Simulation summary

According to TM, InHf3 (space group P63/mmc) has an energy of formation of -0.17 eV per atom.
According to DFT (PBEsol), neutral interstitial cadmium in Cd6S5Se (space group Pmmm) (24-atom cell, from the pure elements) has a defect formation energy of 2.02 eV.
According to MACE-MPA-0 (machine-learned potential), Ni3Co (space group R-3m) has an elastic constant C44 of 89.90 GPa, a Poisson's ratio (Hill average) of 0.295, a longitudinal speed of sound in a polycrystal of 6.260 km/s, a transverse speed of sound in a polycrystal of 3.375 km/s and an elastic Debye temperature of 505.2 K.
At the DFT (r2SCAN) level, TiTa2O6 (space group C2/m) shows a lattice constant a of 9.080 Å, a lattice constant b of 6.767 Å, a lattice constant c of 7.392 Å and a β of the conventional cell of 113.9 °.
At the DFT (r2SCAN) level, Sn4Pd3 (space group C2/m) shows a density of states within about 0.4 eV of the Fermi level of 0.334 states/eV per atom.
At the DFT (r2SCAN) level, a neutral missing oxygen atom in Nb4BaLi3O12 (space group Im-3) (40-atom cell) shows a mean outward shift of the defect site's first shell of neighbours of 0.128 Å and a largest shift of a host atom of 0.248 Å.
At the v2-sregTM level, a rhenium atom occupying an aluminum lattice site (4-fold site) in theta-Al2O3 (12.5% Re) shows a net spin moment of the cell of 2.006 μB and a largest spin moment on one atom of 1.635 μB.
At the hybrid DFT (HSE06) level, neutral antisite gallium on the aluminum sublattice (site 1 of 3) in Al6GaYN8 (space group P-42m) (32-atom cell, from the pure elements) (remark: doubtful: it includes the strain energy of another functional's geometry) shows a defect formation energy of 1.81 eV.
According to rMS-RPBEl, LaO3 (space group Cmcm) has a density of states within about 0.2 eV of the Fermi level of 0.154 states/eV per atom.
According to hybrid DFT (HSE06), the (001) face of Mg2C3 (space group Pnnm) (7.4 Å film) has a surface energy of 1.07 J/m².
At the DFT (r2SCAN) level, the (110) surface of Ti3Co5Al2 (space group P4/mmm) (4.1 Å film) (remark: doubtful) shows a mean distance to the nearest neighbour of 2.412 Å, a distance between the film's outermost nuclei of 2.394 Å and a shortest distance between two atoms of 2.379 Å.
According to DFT (LDA), a neutral missing cesium atom in Cu4CsS3 (space group P4/mmm) (32-atom cell, from the pure elements) (remark: doubtful: it includes the strain energy of another functional's geometry) has a defect formation energy of 2.51 eV.
According to DFT (r2SCAN), Ga2ZnCuLa (space group I-4m2) has a density of states within about 0.4 eV of the Fermi level of 0.400 states/eV per atom.
At the HSEsol level, a 2D sheet of In2S3 (space group Cmc21) (2 layers) shows a mean electron mass of 0.21 electron masses.
At the DFT (PBEsol) level, the (110) face of MnMoNbTa (space group P4mm) (11.0 Å film) shows a surface energy of 2.89 J/m².
At the DFT (r2SCAN) level, the (010) face of WHfMn2O8 (space group Cmmm) (7.0 Å film) (remark: not the ground state) shows a largest spin moment on one atom of 3.445 μB.
According to DFT (r2SCAN), a neutral missing selenium atom (5-fold site) in YCa6Se8 (space group Fm-3m) (30-atom cell) has a density of states within about 0.4 eV of the Fermi level of 0.000 states/eV per atom.
At the r2SCAN+SOC level, the (001) face of CuAu2 (space group I4/mmm) (16.5 Å film) shows a calculated band gap of 0.00 eV.
At the r2SCAN+D3(BJ) level, a rhenium atom occupying a niobium lattice site in 2H-NbS2 (25% Re) shows a density of states within about 0.4 eV of the Fermi level of 0.616 states/eV per atom.
According to DFT (r2SCAN), neutral interstitial nitrogen in ZnHf4N2S (space group P-6m2) (32-atom cell, from the pure elements) has a defect formation energy of -1.02 eV.
According to vdW-DF-C09, the (001) face of Zn2CuP2O8 (space group P-1) (6.1 Å film) (remark: doubtful: it includes the strain energy of another functional's geometry) has a surface energy of 0.60 J/m².
According to DFT (PBEsol), neutral antisite magnesium on the copper sublattice (14-fold site) in Cu4RhMg5 (space group P4/mmm) (40-atom cell) has a density of states within about 0.4 eV of the Fermi level of 0.315 states/eV per atom.
At the DFT (PBEsol) level, VTa4C4 (space group I4/m) shows a volume of 11.6 Å³ per atom.
At the HSEsol level, Sn substituting for In in CsCl-type RhIn (space group Pm-3m) (1 in 16) shows a density of states within about 0.4 eV of the Fermi level of 0.449 states/eV per atom.
According to DFT (PBEsol), Ta substituting for Ca in CaGa4O7 (space group C2/c) (1 in 4) (remark: doubtful: the moment doesn't fit the electron count, so bands are partly filled on this k-mesh) has a net spin moment of the cell of 1.372 μB and a largest spin moment on one atom of 0.482 μB.
According to DFT (r2SCAN), La4SrBa3N4Se4 (space group P1) has a volume of 29.7 Å³ per atom.
At the DFT (r2SCAN) level, a neutral Ti vacancy (next to 5 Al, 7 Cu and 4 Ti) in TiCuAl (space group Amm2) (36-atom cell) shows a density of states within about 0.4 eV of the Fermi level of 0.557 states/eV per atom, a spin polarisation near the Fermi level of -1.98 %, a net spin moment of the cell of 12.67 μB and a largest spin moment on one atom of 1.133 μB.
According to r2SCAN+SOC, Pd7SnTe8 (space group P2/m) (middle pair) (remark: doubtful: it includes the strain energy of another functional's geometry) has an interaction energy of the pair (negative for attraction) of -0.239 eV.
According to DD-RSH-CAM, Tl2LiSbCl6 (space group C2/m) has a calculated widest gap near the Fermi level of 4.716 eV and a calculated gap between filled and empty levels of 4.716 eV.
At the DFT (PBEsol) level, the (100) surface of W8Ru (space group I4/mmm) (9.4 Å film) shows a density of states within about 0.2 eV of the Fermi level of 0.936 states/eV per atom.
According to hybrid DFT (HSE06), GaAl3PAs2Sb (space group P1) has a calculated band gap of 1.70 eV.
According to DFT (r2SCAN), a cadmium atom occupying an indium lattice site (site 2 of 2) in AlIn7As8 (space group I-4m2) (1 in 14) (remark: doubtful) has a substitution energy of 1.00 eV.